Calculations on the reaction SiH3OC(CH3)(CHC(CH3)(O))* → acac* + SiH3* on Rh(211) (acac: acetylacetonate) with harmonic transition-state theory on r2SCAN+rVV10//rev-vdW-DF2 (remark: the same calculation in rev-vdW-DF2 missed its lab check on barriers; the path may rise further; it probably has a faster way to split; only an estimate, as no saddle converged; the slab's lower magnetic state isn't used; further bonds break past the saddle) yield a log10 γ at 300 °C, γ = reaction probability per gas-surface collision of 0.0.
Calculations on the reaction Ru(CH2CHCHCH2)(PhEt)* → Ru(cyclo[C(CHCH3)CHCHCHCHCH])(CH2CHCHCH2)* + H* on Ru(0001) precovered with 3.8 NH per nm² (1.59 nm² cell, PhEt: ethylbenzene) with harmonic transition-state theory on RPBE//rev-vdW-DF2 (remark: may be too fast, as any rise to the separated fragments isn't counted) yield a log10 of the reactive uptake coefficient at 300 °C, excluding site blocking by the layer of -15.7.
With harmonic transition-state theory on rev-vdW-DF2, we obtain for *N2H4 → *NH2NH + *H on Mo(110) predosed with bromine to 6.2 atoms nm⁻² (1.12 nm² cell) (remark: this method missed its lab check on clean surfaces' barriers; any barrier to entering the layer is left out) a log10 of the reactive uptake coefficient at 300 °C, excluding site blocking by the layer of 0.0.